First-principles data

According to r2SCAN, T-phase AgNbO3 (remark: doubtful: it includes the strain energy of another functional's geometry) has a structural energy difference relative to the Cmcm form of 3.61 meV atom⁻¹. At the MACE-MPA-0 (machine-learned potential) level, CdVO3 [Cmmm] shows a structural energy difference relative to the Cmcm form of 267.1 meV atom⁻¹. At the r2SCAN level, YSi [Pm-3m] (remark: doubtful: it includes the strain energy of another functional's geometry) shows a structural energy difference relative to the Cmcm form of 486.3 meV atom⁻¹. According to PBEsol, NaCuO2 [Cmc2_1] has a structural energy difference relative to the Cmcm form of 53.61 meV atom⁻¹. At the r2SCAN level, cubic perovskite SrHfO3 shows a structural energy difference relative to the Cmcm form of 27.08 meV atom⁻¹. At the WC level, cubic CaTiO3 [Pm-3m] (started as Cmmm) (remark: doubtful: it includes the strain energy of another functional's geometry) shows a structural energy difference relative to the Cmcm form of 54.29 meV atom⁻¹. At the r2SCAN+rVV10 level, MgTi2O5 [Cmc21] (remark: doubtful: it includes the strain energy of another functional's geometry) shows a structural energy difference relative to the Cmcm form of 21.25 meV atom⁻¹. At the r2SCAN level, LiOH [R3m] (remark: doubtful: it includes the strain energy of another functional's geometry) shows a structural energy difference relative to the Cmcm form of -9.83 meV atom⁻¹. According to rev-vdW-DF2, rock-salt GeS [Fm-3m] has a structural energy difference relative to the Cmcm form of 5.76 meV atom⁻¹. According to r2SCAN, SrPbO3 [Pm-3m] (remark: doubtful: it includes the strain energy of another functional's geometry) has a structural energy difference relative to the Cmcm form of 103.1 meV atom⁻¹. At the PBEsol level, tetragonal SrRuO3 [I4/mcm] (remark: doubtful: it includes the strain energy of another functional's geometry) shows a structural energy difference relative to the Cmcm form of -30.36 meV atom⁻¹. At the TPSS level, CaSi [F-43m] (remark: doubtful: it includes the strain energy of another functional's geometry) shows a structural energy difference relative to the Cmcm form of 1343 meV atom⁻¹. According to PBE+D2, Co2FeAl [Cmmm] (remark: doubtful: it includes the strain energy of another functional's geometry) has a structural energy difference relative to the Cmcm form of 13.25 meV atom⁻¹. According to LDA, SnTe [P6_3/mmc] (remark: doubtful: it includes the strain energy of another functional's geometry) has a structural energy difference relative to the Cmcm form of 149.7 meV atom⁻¹. According to PBE+D3(BJ), BiVSe4 [P2_1/m] (P21/m symmetry prior to optimization) has a structural energy difference relative to the Cmcm form of -10.06 meV atom⁻¹. At the PBEsol level, rock-salt PbSe [Fm-3m] (remark: doubtful: it includes the strain energy of another functional's geometry) shows a structural energy difference relative to the Cmcm form of -48.54 meV atom⁻¹. At the vdW-DF2 level, PbS [P63mc] shows a structural energy difference relative to the Cmcm form of -0.89 meV atom⁻¹. According to PET-OMAD-S (machine-learned potential), cubic TlI (remark: doubtful: it includes the strain energy of another functional's geometry) has a structural energy difference relative to the Cmcm form of 14.99 meV atom⁻¹. According to PBEsol, AgCl [Pm-3m] has a structural energy difference relative to the Cmcm form of 65.22 meV atom⁻¹. According to SCAN, HfSi2 [Fm-3m] (remark: doubtful: it includes the strain energy of another functional's geometry) has a structural energy difference relative to the Cmcm form of 854.5 meV atom⁻¹. At the TPSS level, Ag2S [Cmcm] (P21/c symmetry prior to optimization) (remark: doubtful: it includes the strain energy of another functional's geometry) shows a structural energy difference relative to the Cmcm form of 0.26 meV atom⁻¹. According to PBEsol+D3(BJ), CuSe [P4/nmm] (remark: doubtful: it includes the strain energy of another functional's geometry) has a structural energy difference relative to the Cmcm form of 9.87 meV atom⁻¹. According to PET-MAD-S 1.6 (machine-learned potential), Si-II has a structural energy difference relative to the Cmcm form of 311.9 meV atom⁻¹. According to LDA, wurtzite HgS [P63mc] (remark: doubtful: it includes the strain energy of another functional's geometry) has a structural energy difference relative to the Cmcm form of -199.6 meV atom⁻¹.